Simulation summary

shorted MIM structure with rhodium-terminated RhAl(001) plates and a (001)-oriented P4mm PbZr0.5Ti0.5O3 insulator, 16 cation planes thick, ending in (Zr,Ti)O2 below and PbO above, ordered alloy, CsCl-type RhAl strained to fit the film, abrupt single-domain model, polarized away from the top interface by PBEsol with a finer k-mesh on r²SCAN+rVV10 geometries (remark: the same calculation in HSE06 missed its lab check; the electrode is strained by up to 5.2%; a band edge is near the Fermi level in r2SCAN+rVV10, so carriers may spill into the film) => electron barrier height for polarization directed away from the interface 1.38 eV, electron barrier Φ_e at the interface with positive bound polarization charge -0.13 eV, Schottky barrier for holes Φ_Bp (P away from the contact) 1.04 eV, hole Schottky barrier height with polarization pointing toward the interface 2.55 eV
monoclinic ZrO2 (-111) slab, initially bare and then modified by exchanging O for 2 Cl (3.0 per nm²), recoil ejection of ZrCl from the surface, outward-normal kick to the whole ZrCl group incl. shared ligands, 4 Zr-O, 1 Zr-Cl and 1 Cl-Zr bonds to the surface, Zr 2.35 Å below the highest atom, 1.33 nm² cell, 0 K, one trajectory, 21.91 eV recoil, departing fragment = kicked atoms plus ligands that stayed on them, minus any that broke away by r²SCAN molecular dynamics => fragment magnetic moment from atomic-sphere integration, t = 9.17 fs 0.00 Bohr magnetons, fragment magnetic moment from atomic-sphere integration, t = 19.05 fs 0.00 Bohr magnetons, fragment magnetic moment from atomic-sphere integration, t = 29.54 fs 0.00 Bohr magnetons, fragment magnetic moment from atomic-sphere integration, t = 40.68 fs 0.00 Bohr magnetons, fragment magnetic moment from atomic-sphere integration, t = 54.04 fs 0.00 Bohr magnetons, fragment magnetic moment from atomic-sphere integration, t = 70.72 fs 0.00 Bohr magnetons
PtSSe/GaS (top/bottom) heterobilayer, AbbA CbA, PtSSe layer sequence S-Pt-Se from below, bottom-up stacking notation, uppercase anions, strained into a commensurate 1×1 cell by HSE06-D3(BJ) on r²SCAN+rVV10 geometries (remark: not checked against measurements) => dipole potential step (upper vacuum relative to lower vacuum) 612.6 mV
ZnO (P63mc) with V on 6.25% of the Zn sites (2.6×10²¹ cm⁻³), periodic array of neutral dopants, at the undoped r2SCAN lattice, no spin-orbit coupling by r²SCAN (remark: not checked against measurements) => average minority-spin V d-level energy in the conduction band above the valence-band edge 4.64 eV, bottom of the minority-spin V d level in the conduction band above the valence band edge 4.09 eV, top of the spin-minority V d states lying in the conduction band relative to the valence band maximum 5.19 eV, occupation of the minority-spin V d state in the CB 0.0 %, fraction on the vanadium atom of the minority-spin V d level in the conduction band 72 %
diamond (carbon), substitutional vanadium atom, charge -1, spin 1, about Td symmetry, nucleus: V with 12 C at 1.82 to 2.57 Å, part of the defect and with the most spin by r²SCAN on HSE06 geometries (remark: not checked against measurements) => ⁵¹V nuclear quadrupole coupling constant (NQCC) 0.00 MHz
In-Ga-O in the amorphous phase (In:Ga at. ratio 1:2), Ga atom (bonded to 6 O; 3.85 Å from the defect) at an O vacancy holding one H (charge -1; as H on metal; the missing O was bonded to 2 In and 1 Ga; nearest metals In at 1.6 Å, Ga at 1.8 Å, In at 2.5 Å, Ga at 3.1 Å and Ga at 3.3 Å) by r²SCAN (remark: such values missed their lab check; a learned potential made the glass; metals trap two of the electrons, and in HSE06 such forms are almost never as stable as charge +1) => quadrupole interaction constant C_Q of the ⁷¹Ga nucleus 15.6 MHz, asymmetry parameter η of the electric field gradient tensor 0.40
SiH3CH3 adsorbed on Si-terminated CoSi2(111) precovered with 5.4 Co per nm², 1.12 nm² cell by rev-vdW-DF2 (remark: an adsorbed state may be short-lived; it may split as it lands) => net charge of the adsorbed species by Bader analysis -0.04 e, work function shift upon adsorption -0.09 eV, highest-frequency harmonic mode of the adsorbate 3024 cm^-1
transition state for acid hydrolysis of the Ti-O bond of Ti(OH)3-OTi(OH)3 (a TiO2 cluster model) by H3O⁺ in water, 1 further explicit water, etchant at 1 mol/L, hydrolysis; at this point: Ti-O breaks by ωB97M-V/SMD//B3LYP-D4 => Ti-O Wiberg bond order (bond to the leaving group) 0.06, charge of the central Ti in Knizia's intrinsic atomic orbital scheme 1.43 e, IAO charge q(O) of the leaving atom -0.80 e
hydroxylated bixbyite In2O3(111), with 3.4 bridging OH per nm², reacted acetic acid (split into C2H3O2 (on In) and H (on O)), coverage 0.56 per nm² by r²SCAN on r²SCAN+rVV10 geometries (remark: other products may be lower) => vacuum-level shift upon adsorption (vs. the adsorbate-free surface) -0.06 eV
rutile stannic oxide (P42/mnm), Sn-site Ca (Ca_Sn), charge 0, spin 1, about C2v symmetry, nucleus: Sn with 6 O at 1.96 to 2.14 Å, 2.14 Å from the atom with the most spin, mean of 2 alike by DD-PBE0 on HSE06 geometries (remark: the isotropic part lacks core polarization) => a_iso(¹¹⁹Sn) 57.3 MHz, anisotropic ¹¹⁹Sn hyperfine coupling constant b (A∥ = a + 2b) 2.82 MHz
adsorbate-free TiN(100), one impact of a neutral 50 eV Ar atom, normal incidence, impact line 1.08 Å from a top N atom and 1.12 Å from a Ti atom 0.2 Å below the top, slab at 0 K by r²SCAN molecular dynamics (remark: not checked against measurements; one trajectory, not a mean) => count of broken slab bonds among the remaining atoms after relaxation 6, number of bonds created between the surviving slab atoms after relaxation 3
NF3 on clean MgO(100), molecularly adsorbed at 0.71 per nm² by r²SCAN+rVV10 (remark: at best metastable, as a reacted form is lower in r2SCAN+rVV10) => surface distortion energy 0.00 eV, molecular deformation energy on adsorption 0.00 eV, ΔE_int of the deformed adsorbate and slab -0.33 eV, non-local dispersion part of the adsorption energy -0.15 eV, change in zero-point vibrational energy on adsorption 0.03 eV, largest harmonic wavenumber of the adsorbed species 1045 cm^-1
hexagonal TiB2 (titanium diboride) (P6/mmm), dissolved Li, element-rich limits at μ_i = μ_i(pure element) or where a vacancy formation energy reaches zero, other compounds neglected by r²SCAN (remark: this method missed its lab check; may not be converged with the cell's size; this route is in doubt) => activation energy for Ti-vacancy-mediated diffusion at equilibrium under Ti-rich conditions, referenced to the most stable site 10.62 eV, activation energy for Ti-vacancy-mediated diffusion at equilibrium under B-rich conditions, referenced to the most stable site 7.26 eV
amorphous In-Ga oxide (In:Ga = 2:1), O atom (bonded to 2 In and 1 Ga at 1.85 to 2.28 Å), defect-free, quenched sample 5 by HSE06 on r²SCAN geometries (remark: such values missed their lab check; a learned potential made the glass) => C_Q(¹⁷O) 5.11 MHz
the gas-phase protolysis IrF6 + CH3C(O)OH → Ir(CH3C(O)O)F5 + HF by PBE0-D3(BJ)//ωB97X-D3(BJ) (remark: the same calculation in ωB97M-V missed its lab check on transition metals' reaction enthalpies; strong spin-orbit coupling is left out) => enthalpy of reaction at 298 K 23.3 kJ/mol
FeF3(01-12) at its fivefold site, reaction Fe* + 3 F* + 2 SiCl4(g) → Fe vacancy + FeFCl2(g) + 2 SiFCl3(g) at a top Fe atom (originally bonded to 5 F), 1.33 nm² cell by r²SCAN+rVV10 (remark: this method missed its lab check on which materials etch) => net reaction energy per atom removed 3.17 eV